Calculated properties

1. O vacancy in amorphous In–Ga–Zn–O with a cation ratio In:Ga:Zn of 3:1:1, mean across sites, E_F at CBM, reservoir ½O2: HSE06 (relaxed in HSE06) (remark: a learned potential made the glass; not checked against measurements) defect formation energy E^f[X^q] for q = +2 2.72 eV
2. Si(100)-(2×1), with one Cl on each dimer atom, C atom (in C6H10; bonded to 3 H and C; one of 2 alike) of reacted 3-hexyne (turned into C6H10Cl (with Cl from the slab, on Si)), coverage 0.85 per nm²: r²SCAN ΔSCF on r²SCAN+rVV10 geometries (remark: other products may be lower) C 1s core ionization energy (relative to the vacuum level of the surface with no adsorbate, calibrated using one experimental peak) 289.88 eV
3. wurtzite gallium nitride (space group P63mc), W_Ga center, charge-state-specific ground-state geometry: DD-r²SCAN (remark: not checked against measurements) lowest principal value of the elastic dipole tensor for q = +2, E_F = E_VBM (positive = expansive) 1.8 eV, median eigenvalue of P_ij for q = +2 and E_F = E_v (positive = lattice expansion) 9.7 eV, largest elastic dipole eigenvalue at charge +2, Fermi energy at the valence-band maximum (positive if the lattice expands) 12.0 eV
4. alpha-quartz silica, Cu_Si center: DFT (r2SCAN) net atomic charge of Cu from Bader analysis, defect charge state +1 1.55 e, net atomic charge of Cu from Bader analysis, defect charge state 0 1.57 e, net atomic charge of Cu from Bader analysis, defect charge state -1 1.51 e, net atomic charge of Cu from Bader analysis, defect charge state -2 1.27 e
5. 4H-SiC (space group P63mc), Cu on Si's site, on the hexagonal site of Si, net spin 3 μB at charge 0 and 2 μB at charge -1: hybrid DFT (HSE06) ΔQ (0/-1) 0.80 amu^½ Å, maximum displacement of any atom between the q = 0 and q = -1 geometries 0.06 Å
6. wurtzite GaN with Ca on 4.17% of the cation sites and Ti on 4.17% of the cation sites, stress-free, one quasi-random Ga44Ca2Ti2N48 cell, single domain: DFT (PBEsol) (remark: the same calculation in r2SCAN+rVV10 missed its lab check) d33 3.6 pm/V, d31 -1.7 pm/V, d15 -3.4 pm/V, substrate-clamped piezoelectric response d33,f along c 2.52 pm/V
7. barium titanium selenide (BaTiSe3) (space group P63/mmc), r2SCAN-relaxed structure: LAK + Boltzmann transport with a constant mean free path (remark: not checked against measurements; without dispersion, so weakly bound layers or chains may lie too far apart; its Fermi surface is small, so slight doping could change this greatly) relative resistivity change in a transverse magnetic field (orbital effect, averaged over three axes, B times mean free path of 100 T nm) 6.5 %, relative resistivity change in a transverse magnetic field (orbital effect, averaged over three axes, B times mean free path of 1000 T nm) 140 %, longitudinal orbital magnetoresistance Δρ/ρ at Bℓ = 100 T nm, averaged over three axes 3.1 %, longitudinal orbital magnetoresistance Δρ/ρ at Bℓ = 1000 T nm, averaged over three axes 36 %
8. hydroxylated (-111) surface of monoclinic ZrO2, with 4.5 bridging OH groups per nm², reaction Mo(C6H6)2 → Mo(C6H6)* + C6H6, surface cell area 1.33 nm², p = 10 Pa: transition-state theory on HSE06-D3(BJ)//r²SCAN+rVV10 (remark: r2SCAN+rVV10 missed its lab check on sticking probabilities; a lower path may exist; from a constrained structure, not a true saddle; with estimated vibrations) Arrhenius E_a of the reaction from the adsorbed state at 250 °C 2.24 eV, log10 of the rate constant from the adsorbed state in s⁻¹ at 250 °C -9.4